| Crystal | Space group | System | Theory | Remark | Result |
|---|---|---|---|---|---|
| Mg₅SSe₄ | #71 | at a pressure of 4 GPa | PET-OMAD-S (machine-learned potential) | - | lattice thermal conductivity at 300 K, averaged over x, y and z 8.883 W/(m K); direction-averaged lattice contribution to the thermal conductivity at 300 K with every element isotopically pure 9.113 W/(m K) |
| Na₂SrSnBr₆ (sodium strontium tin bromide) | #146 | - | r²SCAN+SOC | doubtful | hole effective mass (harmonic mean over directions) 4.685 m_e |
| Hg₄Mg₂Se₅S | #8 | -0.75% (100) biaxial strain | BEEF-vdW | - | calculated Eg^dir 0.303 eV |
| intermetallic Ti₂Ag | #139 | - | r²SCAN | - | D(E) averaged from about 0.2 eV below to about 0.2 eV above EF 0.611 states/eV per atom; average band velocity magnitude at EF 3.723 10⁵ m/s |